{"formula": "CsYMgTe3", "sg": "Cmcm, orthorhombic", "xc": "DFT (PBE)", "enthalpy of formation [eV/atom]": -1.26}